Calculated properties

With r2SCAN, we obtain for SrAu6Si [R-3m] an electrons per atom (filled shells, Au 5d) of 9.7, a band centre from the Fermi level (filled shells, Au 5d) of -4.47 eV, an electrons per atom (filled shells, Si 3p) of 3.1 and a band centre from the Fermi level (filled shells, Si 3p) of -4.30 eV. Calculations on MnTa2O6 [P-31m] with r²SCAN+U yield an electrons per atom (filled shells, Mn 3d) of 5.1, a band centre from the valence band top (filled shells, Mn 3d) of -1.96 eV, an electrons per atom (filled shells, Ta 5d) of 2.3, a band centre from the valence band top (filled shells, Ta 5d) of -4.55 eV, an electrons per atom (filled shells, O 2p) of 4.9 and a band centre from the valence band top (filled shells, O 2p) of -3.22 eV. With r²SCAN+rVV10, we obtain for triclinic GeHTe [P-1] an electrons per atom (filled shells, Ge 4s) of 1.7, a band centre from the valence band top (filled shells, Ge 4s) of -7.84 eV, an electrons per atom (filled shells, Ge 4p) of 2.3, an electrons per atom (filled shells, H 1s) of 1.0, a band centre from the valence band top (filled shells, H 1s) of -6.53 eV and an electrons per atom (filled shells, Te 5s) of 1.8. With r²SCAN+rVV10, we obtain for La3BiN [Pm-3m] an electrons per atom (filled shells, La 5d) of 2.0, a band centre from the Fermi level (filled shells, La 5d) of -2.13 eV, an electrons per atom (filled shells, La 4f) of 0.2, a band centre from the Fermi level (filled shells, La 4f) of -1.94 eV, an electrons per atom (filled shells, Bi 6s) of 1.6 and a band centre from the Fermi level (filled shells, Bi 6s) of -11.26 eV. Calculations on monoclinic Sc6SbAs5 [C2/m] with r2SCAN yield an electrons per atom (filled shells, Sc 3d) of 1.8, an electrons per atom (filled shells, Sb 5s) of 1.6, a band centre from the Fermi level (filled shells, Sb 5s) of -9.33 eV, an electrons per atom (filled shells, Sb 5p) of 4.0, a band centre from the Fermi level (filled shells, Sb 5p) of -2.37 eV and an electrons per atom (filled shells, As 4s) of 1.6. Calculations on VMnSi [P-62m] with r2SCAN yield an electrons per atom (filled shells, V 3d) of 4.1, a band centre from the Fermi level (filled shells, V 3d) of -1.88 eV, an electrons per atom (filled shells, Mn 3d) of 5.9, a band centre from the Fermi level (filled shells, Mn 3d) of -2.39 eV, an electrons per atom (filled shells, Si 3p) of 3.2 and a band centre from the Fermi level (filled shells, Si 3p) of -3.85 eV. With r2SCAN, we obtain for Sc2MoO6 [P42/mnm] an electrons per atom (filled shells, Sc 3d) of 1.1, a band centre from the valence band top (filled shells, Sc 3d) of -3.06 eV, an electrons per atom (filled shells, Mo 4d) of 3.3, a band centre from the valence band top (filled shells, Mo 4d) of -4.67 eV, an electrons per atom (filled shells, O 2p) of 4.9 and a band centre from the valence band top (filled shells, O 2p) of -2.56 eV. Calculations on hexagonal Hf4CuInN2 [P-6m2] with r2SCAN yield an electrons per atom (filled shells, In 5p) of 2.2, a band centre from the Fermi level (filled shells, In 5p) of -3.02 eV, an electrons per atom (filled shells, N 2p) of 4.0 and a band centre from the Fermi level (filled shells, N 2p) of -5.67 eV. Calculations on CsYP2Se5S2 [C2] with r²SCAN+rVV10 yield an electrons per atom (filled shells, Cs 5p) of 6.0, a band centre from the valence band top (filled shells, Cs 5p) of -7.54 eV, an electrons per atom (filled shells, Y 4d) of 1.7, an electrons per atom (filled shells, P 3p) of 2.9, an electrons per atom (filled shells, Se 4p) of 4.5 and a band centre from the valence band top (filled shells, Se 4p) of -1.86 eV. Calculations on monoclinic YPd8P2 [C2/m] with r2SCAN yield an electrons per atom (filled shells, Y 4d) of 1.8, a band centre from the Fermi level (filled shells, Y 4d) of -2.94 eV, an electrons per atom (filled shells, Pd 4d) of 9.2, a band centre from the Fermi level (filled shells, Pd 4d) of -3.17 eV, an electrons per atom (filled shells, P 3p) of 3.4 and a band centre from the Fermi level (filled shells, P 3p) of -5.27 eV. Calculations on orthorhombic CePuI4 [Imma] with r²SCAN+U yield an electrons per atom (filled shells, I 5p) of 5.2 and a band centre from the Fermi level (filled shells, I 5p) of -4.53 eV. With r2SCAN, we obtain for monoclinic Zr2Ti3Si4 [P2_1/c] an electrons per atom (filled shells, Zr 4d) of 3.2, a band centre from the Fermi level (filled shells, Zr 4d) of -2.10 eV, an electrons per atom (filled shells, Ti 3d) of 3.0, a band centre from the Fermi level (filled shells, Ti 3d) of -1.56 eV, an electrons per atom (filled shells, Si 3p) of 3.0 and a band centre from the Fermi level (filled shells, Si 3p) of -3.04 eV.